Calculated properties

crystal & system & functional & remark & ΔBE_initial(Hf 4f7/2) vs. Hf bonded to 4 Cl in HfCl4(g) [eV] \\
\hline
Ge(100)-(2×1):H,SH with one of each on every dimer and all SH along the same edge of the row & Hf atom (in Cl3Hf; bonded to 3 Cl, and to 2 S of the surface) of the adsorbed product of the step S-H* + HfCl4 → S-HfCl3* + HCl, coverage 0.78 × 10¹⁴ cm⁻² & r2SCAN ΔSCF on r2SCAN+rVV10 geometries & not checked against measurements; the product may have lower forms; less sure for a transition metal in a compound & -0.52 \\